With PBEsol, we obtain for an isolated sheet of GeTe (germanium telluride) (-0.5% in-plane biaxial strain) a softest optical mode frequency at q = 0 (negative if unstable) of 48.74 1/cm. Calculations on Mg2SSe (P4/mmm) (uniaxially strained by -1.5% along [110]) with PBEsol yield a softest optical mode frequency at q = 0 (negative if unstable) of 90.87 1/cm. Calculations on Al3As2Sb (Imm2) ([100] axis strained by +2.4%, remaining dimensions unchanged) with LDA yield a softest optical mode frequency at q = 0 (negative if unstable) of 78.37 1/cm. Calculations on NbWVSi6 (I4mm) with PET-OMat-S (machine-learned potential) yield a softest optical mode frequency at q = 0 (negative if unstable) of 118.9 1/cm. Calculations on Na4TiP2O9 (Cmme) (uniaxially strained by -1% along [001]) with PBEsol yield a softest optical mode frequency at q = 0 (negative if unstable) of -109.2 1/cm. With PBEsol, we obtain for cinnabar HgTe (P3121) (at 1 GPa) a softest optical mode frequency at q = 0 (negative if unstable) of 24.68 1/cm. Calculations on FeCoNi2 (Pmmm) with EAM (force field) yield a softest optical mode frequency at q = 0 (negative if unstable) of 105.5 1/cm. Calculations on Au5CuSn6 (P-3m1) with PET-OMat-S (machine-learned potential) yield a softest optical mode frequency at q = 0 (negative if unstable) of 26.36 1/cm. With PBEsol, we obtain for ZrSiO4 (zirconium silicate) (Cmmm) a softest optical mode frequency at q = 0 (negative if unstable) of 132.8 1/cm. With SevenNet-0 (machine-learned potential), we obtain for Mn4GaAlB4 (C2/m) a softest optical mode frequency at q = 0 (negative if unstable) of 97.30 1/cm. Calculations on In4Te5O (Cm) with SevenNet-l3i5+D3(BJ) (machine-learned potential) yield a softest optical mode frequency at q = 0 (negative if unstable) of 25.32 1/cm. Calculations on CdSiCS (P3m1) ([0001] axis strained by -1.5%, remaining dimensions unchanged) with PBE yield a softest optical mode frequency at q = 0 (negative if unstable) of 78.27 1/cm. With vdW-DF-C09, we obtain for GeSb2S4 (R3m) a softest optical mode frequency at q = 0 (negative if unstable) of 55.89 1/cm. With PET-OMat-S (machine-learned potential), we obtain for PdMn2 (P-3m1) (remark: not the ground state) a softest optical mode frequency at q = 0 (negative if unstable) of 90.59 1/cm. With SevenNet-0 (machine-learned potential), we obtain for TiHf3C3N (R3m) a softest optical mode frequency at q = 0 (negative if unstable) of 75.40 1/cm. With r²SCAN, we obtain for MoW (Cmmm) a softest optical mode frequency at q = 0 (negative if unstable) of 143.8 1/cm. Calculations on V4CN3 (Cmmm) with LDA yield a softest optical mode frequency at q = 0 (negative if unstable) of 117.6 1/cm. With MACE-MPA-0 (machine-learned potential), we obtain for ScSbSTe2 (Pm) a softest optical mode frequency at q = 0 (negative if unstable) of 46.16 1/cm. Calculations on tetragonal SiS2 (I-42d) (-1.5% biaxial strain in the (001) plane) with PBE+D3(BJ) yield a softest optical mode frequency at q = 0 (negative if unstable) of 134.5 1/cm. With PBEsol, we obtain for GeSi7 (Amm2) (at the lattice parameters of SnSi7) a softest optical mode frequency at q = 0 (negative if unstable) of 94.45 1/cm. Calculations on K2Ge2Se5 (C2/c) with PET-OMat-S (machine-learned potential) (remark: doubtful: it relaxed to a cell whose proportions differ from the given one's by over 8%) yield a softest optical mode frequency at q = 0 (negative if unstable) of 21.92 1/cm. With PBE+D3(BJ), we obtain for HfZrSe4 (C2/m) a softest optical mode frequency at q = 0 (negative if unstable) of 58.87 1/cm. With PBEsol, we obtain for KLaTiO4 (P4/nmm) (under 7.5 GPa pressure) a softest optical mode frequency at q = 0 (negative if unstable) of 65.98 1/cm, an average high-frequency dielectric constant of 4.644, a mean long-wavelength refractive index of 2.155 and a birefringence Δn (n_e − n_o) of -0.111. With PBEsol, we obtain for rock-salt scandium nitride (under biaxial strain of +3% in the (001) plane, other dimensions fixed) a softest optical mode frequency at q = 0 (negative if unstable) of 206.3 1/cm.